La₂PbBi(001) slab (I4₁/amd, No. 141); RPBE; adsorption energy of whole N2 in RPBE: -0.51 eV
TiTa₂WP₄(001) slab (Pmm2, No. 25); RPBE; adsorption energy of whole N2 in RPBE: -1.49 eV
Fe₁₁B₃(111) slab (Fm-3m, No. 225); RPBE; adsorption energy of whole N2 in RPBE: -0.36 eV
V₂GaB₂(010) slab (Cmmm, No. 65); RPBE; adsorption energy of whole N2 in RPBE: -0.08 eV
Y₆N₅F(131) slab (C2/m, No. 12); RPBE; adsorption energy of whole N2 in RPBE: -0.43 eV
Ba₄SrNiBi₂(100) slab (Pbam, No. 55); RPBE; adsorption energy of whole N2 in RPBE: -0.73 eV
Ca6Y4CoNi15GaSi3 (P-1), (100) surface; RPBE; adsorption energy of whole N2 in RPBE: -1.42 eV
CaSc4O6 (Cmcm), (130) surface; RPBE; adsorption energy of whole N2 in RPBE: -0.83 eV